r2SCAN+rVV10 predicts that CuCo2S4 [Fd-3m] has a total magnetic moment per atom of 0.00 Bohr magnetons per atom.
r2SCAN+U gives beta-CrPO4 [Cmcm] a total magnetic moment per atom of 0.00 Bohr magnetons per atom.
HSE06+D3 predicts that GeS2Br6F6 [P-3] has a total magnetic moment per atom of 0.00 Bohr magnetons per atom.
r²SCAN gives Ti3Sb2Te [P63/mmc] a total magnetic moment per atom of 0.00 Bohr magnetons per atom.
r2SCAN+rVV10 gives Cr3O4F2 [P42/mnm] a total magnetic moment per atom of 0.89 Bohr magnetons per atom.
r²SCAN gives LuSb3F12 [Cm] a total magnetic moment per atom of 0.00 Bohr magnetons per atom.
r²SCAN predicts that CeCo2Ge2 [I4/mmm] has a total magnetic moment per atom of 0.20 Bohr magnetons per atom.
r²SCAN predicts that Ba3Al4Si2 [P-62m] has a total magnetic moment per atom of 0.00 Bohr magnetons per atom.
r²SCAN gives GdMgCo4 [F-43m] a total magnetic moment per atom of 0.27 Bohr magnetons per atom.
r2SCAN+U gives Li2Mn(SO4)F2 [P-1] a total magnetic moment per atom of 0.00 Bohr magnetons per atom.
r2SCAN+rVV10 gives Cr2Te2Cl [Pnma] a total magnetic moment per atom of 1.40 Bohr magnetons per atom.
r²SCAN predicts that K3VO4 [I-43m] has a total magnetic moment per atom of 0.00 Bohr magnetons per atom.
r2SCAN+U gives Cr3F8 [Pm] a total magnetic moment per atom of 0.00 Bohr magnetons per atom.
PBE predicts that CoNiBe2 [Fm-3m] has a total magnetic moment per atom of 0.00 Bohr magnetons per atom.
r²SCAN predicts that LiMgGaF6 [P42nm] has a total magnetic moment per atom of 0.00 Bohr magnetons per atom.
r²SCAN predicts that Li18Ge4O17 [I-4] has a total magnetic moment per atom of 0.00 Bohr magnetons per atom.